Computed values

face-centered cubic palladium, (001) facet, thickness t = 5.9 Å by SevenNet-0 (machine-learned potential) → surface energy 1.4 J/m2; vs experiment: Pd (fcc, Fm-3m): mean surface energy = 2.1 J/m²